Calculated properties

| crystal | space group | system | theory | remark | surface energy σ [J m-2] |
|---|---|---|---|---|---|
| BaPb3(0001) surface | R-3m | 5.7 Å thick film | MACE-MPA-0 (machine-learned potential) | - | 0.25 |
| Mg2ZnO3(100) surface | Cmc21 | 9.8 Å thick film | HSEsol | doubtful: it includes the strain energy of another functional's geometry | 1.51 |